Simulation summary

Task: estimate the DFT (r2SCAN) result for GaPd2Hf2Sb (I-42d, No. 122).
Answer: highest infrared-active longitudinal optical mode frequency 214 1/cm

Q: What does r²SCAN + spin-orbit coupling give for valence-band holes in β-sodium tetrahydroborate (P42/nmc, No. 137)?
A: The Seebeck coefficient at 300 K and a carrier concentration of 1e+18 cm⁻³ is 669 μV/K, the Seebeck coefficient at 300 K and a carrier concentration of 1e+19 cm⁻³ is 471 μV/K, the Seebeck coefficient at 300 K and a carrier concentration of 1e+20 cm⁻³ is 277 μV/K and the Seebeck coefficient at 300 K and a carrier concentration of 1e+21 cm⁻³ is 119 μV/K.

Q: What does hybrid DFT (HSE06) give for Cr3RhS6 (R-3)?
A: The high-frequency dielectric constant is 11.9, the index of refraction (n) is 3.45, the double refraction is 0.189, the sub-bandgap reflectance is 0.303 and the electronic polarizability is 32.0 Å³ per formula unit.

Q: What does DFT (r2SCAN) give for Zn4P6N12S (I-43m)?
A: The root-mean-square displacement of Zn along one axis at 0 K is 0.041 angstrom, the root-mean-square displacement of P along one axis at 0 K is 0.036 angstrom, the root-mean-square displacement of N along one axis at 0 K is 0.050 angstrom and the root-mean-square displacement of S along one axis at 0 K is 0.047 angstrom.

Task: estimate the DFT (r2SCAN) result for Cu3Lu2CsSe5 (Cmcm, No. 63) (remark: has imaginary modes; without LO-TO splitting).
Answer: highest Γ-point phonon frequency 231 1/cm

Task: estimate the DFT (r2SCAN) result for rhombohedral tricalcium silicate (T/K = 600).
Answer: wavenumber below which vibrational modes carry 50% of the heat current 83 1/cm and wavenumber below which vibrational modes carry 90% of the heat current 167 1/cm

Task: estimate the DFT (r2SCAN) result for ordered ZnSe0.875S0.125 (F-43m, No. 216).
Answer: hole polaron binding energy (Fröhlich model) 28 meV and electron Fröhlich polaron binding energy 13 meV

Task: estimate the r²SCAN + spin-orbit coupling result for valence-band holes in Al3Ru4B2 (P4/mmm, No. 123) (remark: The undoped crystal's own electrons and holes change the coefficient by 10 μV/K or more up to 10²¹ per cm³ at 300 K, up to 10²¹ at 600 K and up to 10²¹ at 900 K, and the second set's often at heavier doping and lower temperature too. Those values hang on the overlap, and on giving electrons and holes the same relaxation time. r2SCAN can close a real gap. HSE06 gives these bands no gap).
Answer: peak τ-scaled power factor σS²/τ at 300 K 0.0017 ×10¹⁰ W/(m K² s), peak τ-scaled power factor σS²/τ at 600 K 0.25 ×10¹⁰ W/(m K² s) and peak τ-scaled power factor σS²/τ at 900 K 0.95 ×10¹⁰ W/(m K² s)

Q: What does r²SCAN+rVV10 give for VMn2Se6 (C2/m, No. 12)?
A: The vibrational free energy at 50 K is 29 meV/atom, the vibrational free energy at 100 K is 25 meV/atom, the vibrational free energy at 200 K is 6 meV/atom, the vibrational free energy at 298 K is -25 meV/atom, the vibrational free energy at 600 K is -162 meV/atom and the vibrational free energy at 1000 K is -404 meV/atom.

Q: What does DFT (r2SCAN) give for Al2InN3 (Cmc21, No. 36) (T/K = 300)?
A: The frequency ω at which the normalized cumulative κL of 100 nm grains reaches 50% is 133 1/cm and the frequency ω at which the normalized cumulative κL of 100 nm grains reaches 90% is 369 1/cm.

Task: estimate the r²SCAN+rVV10 and r²SCAN result for BeZnTe2 (Pna21, No. 33).
Answer: αh 0.448, hole-polaron binding energy Eb 15 meV, effective mass of the hole polaron 0.66 m₀ and mean polar LO phonon energy 32 meV

Q: What does HSE06 + spin-orbit coupling give for CdBaSbF (P4/nmm, No. 129)?
A: The Seebeck coefficient S (undoped, DOS scattering, 600 K) is -470 μV/K and the Seebeck coefficient S (undoped, DOS scattering, 900 K) is -347 μV/K.

Q: What does r²SCAN+U give for BaNi(PO4)2 (P-3) (at 300 K)?
A: The third-order force as a percentage of the second-order force for classical thermal displacements is 14, the percentage share of four-phonon interactions in the scattering of heat-conducting phonons is 9 and the wave-like tunneling share of κL in percent is 6.

Q: What does DFT (r2SCAN) give for full-Heusler FeCo2Si (remark: without LO-TO splitting)?
A: The highest Γ-point phonon frequency is 331 1/cm.

Task: estimate the DFT (r2SCAN) result for CaAsP2 (P-1, No. 2) (T/K = 300).
Answer: frequency ω at which the normalized cumulative κL of 100 nm grains reaches 50% 71 1/cm and frequency ω at which the normalized cumulative κL of 100 nm grains reaches 90% 152 1/cm

Q: What does DFT (r2SCAN) give for MgPd2Sn (Fm-3m)?
A: The root-mean-square displacement of Mg along one axis at 298 K is 0.097 angstrom, the root-mean-square displacement of Pd along one axis at 298 K is 0.112 angstrom and the root-mean-square displacement of Sn along one axis at 298 K is 0.087 angstrom.